First-principles data

crystal, case, functional, remark, "ΔG_ads (harmonic approximation, 200 °C, 10 Pa) [eV]", "ΔG_ads (harmonic approximation, 300 °C, 10 Pa) [eV]", "ΔG_ads (harmonic approximation, 400 °C, 10 Pa) [eV]"
atomic Cl adsorbed on Ni-terminated δ-Ni2Si(100) (axes b < a < c), -, rev-vdW-DF2, this method missed its lab check on binding energies, -2.56, -2.36, -2.15
TaCl4 adsorbed on N-terminated ε-TaN(10-11), -, RPBE//rev-vdW-DF2, the same calculation in rev-vdW-DF2 missed its lab check on binding energies, -1.78, -1.48, -1.19
"Al(CH3)2I adsorbate on Al3Ta(110), Al-terminated", -, optB88-vdW//rev-vdW-DF2, "the same calculation in rev-vdW-DF2 missed its lab check on binding energies; some starts fell apart, so it may be short-lived", -0.17, 0.12, 0.40
H2O adsorbed on Mo(110), -, optB88-vdW//rev-vdW-DF2, the same calculation in rev-vdW-DF2 missed its lab check on binding energies, 0.38, 0.59, 0.79
NH3 on a C54 TiSi2(131) surface terminated by both Si and Ti atoms (indexed with a < b < c), -, r2SCAN+rVV10//rev-vdW-DF2, the same calculation in rev-vdW-DF2 missed its lab check on binding energies, -0.48, -0.27, -0.06
Al(CH3)Br2 on Al-terminated γ-TiAl(110), -, optB88-vdW//rev-vdW-DF2, "the same calculation in rev-vdW-DF2 missed its lab check on binding energies; some starts fell apart, so it may be short-lived", -0.46, -0.19, 0.07
N/Ti-terminated TiN(100) with adsorbed CH3F, -, r2SCAN+rVV10//rev-vdW-DF2, the same calculation in rev-vdW-DF2 missed its lab check on binding energies, 0.58, 0.78, 0.99
cyclo[C(CH3)(SiCl3)CHCHCHCH] adsorbate on PtSi(011) with Si termination (axes b < a < c), -, rev-vdW-DF2, this method missed its lab check on binding energies, -0.30, 0.01, 0.32
Al(N(CH3)2)(C2H5)2* on Al-terminated Al3Ti(110), -, rev-vdW-DF2, "this method missed its lab check on binding energies; some starts fell apart, so it may be short-lived", -0.34, -0.04, 0.27
CH3C(NH)NH2 adsorbed on Co(0001), -, optB88-vdW//rev-vdW-DF2, the same calculation in rev-vdW-DF2 missed its lab check on binding energies, -0.03, 0.27, 0.56
"TaI5 adsorbate on TaSi2(10-12), Si-terminated", -, r2SCAN+rVV10//rev-vdW-DF2, "the same calculation in rev-vdW-DF2 missed its lab check on binding energies; some starts fell apart, so it may be short-lived", -1.44, -1.15, -0.86
IrO3 adsorbed on Ir(211), -, RPBE//rev-vdW-DF2, the same calculation in rev-vdW-DF2 missed its lab check on binding energies, -1.56, -1.27, -0.99
AlH2(acac) on Ru(0001), acac: acetylacetonate, RPBE//rev-vdW-DF2, the same calculation in rev-vdW-DF2 missed its lab check on binding energies, -0.76, -0.47, -0.19
cyclo[CH(CH3)CH2CH2CH2CH2] adsorbed on Rh(211), -, rev-vdW-DF2, this method missed its lab check on binding energies, 0.36, 0.62, 0.88
Al/Rh-terminated RhAl(110) with adsorbed CH2CCH2, -, r2SCAN+rVV10//rev-vdW-DF2, the same calculation in rev-vdW-DF2 missed its lab check on binding energies, -0.47, -0.20, 0.07
Pt(111) with adsorbed HCHO, -, optB88-vdW//rev-vdW-DF2, the same calculation in rev-vdW-DF2 missed its lab check on binding energies, 0.66, 0.92, 1.18
"WOCl4(ads) on Si-terminated WSi2(112), tetragonal phase", -, r2SCAN+rVV10//rev-vdW-DF2, "the same calculation in rev-vdW-DF2 missed its lab check on binding energies; some starts fell apart, so it may be short-lived", -1.19, -0.91, -0.64
HCHO adsorbed on Al-terminated theta-CuAl2(001), -, optB88-vdW//rev-vdW-DF2, the same calculation in rev-vdW-DF2 missed its lab check on binding energies, -1.29, -1.02, -0.76
"SiCl2I2 adsorbate on Mo3Si(110), Si-terminated", -, r2SCAN+rVV10//rev-vdW-DF2, the same calculation in rev-vdW-DF2 missed its lab check on binding energies, -0.69, -0.41, -0.15
"C2H2(ads) on Si-terminated MoSi2(112), tetragonal phase", -, optB88-vdW//rev-vdW-DF2, the same calculation in rev-vdW-DF2 missed its lab check on binding energies, -0.94, -0.67, -0.41
CH3NH2 adsorbed on Si-terminated HfSi(210) (axes b < c < a), -, rev-vdW-DF2, this method missed its lab check on binding energies, -0.25, -0.01, 0.23
Al/Ir-terminated IrAl(110) with adsorbed HCl, -, rev-vdW-DF2, this method missed its lab check on binding energies, 0.68, 0.88, 1.07
Ni(111) with adsorbed BH2Cl, -, RPBE//rev-vdW-DF2, the same calculation in rev-vdW-DF2 missed its lab check on binding energies, 0.20, 0.46, 0.72
"AlH(CH3)Cl adsorbate on RuAl(100), Al-terminated", -, optB88-vdW//rev-vdW-DF2, the same calculation in rev-vdW-DF2 missed its lab check on binding energies, -0.89, -0.61, -0.33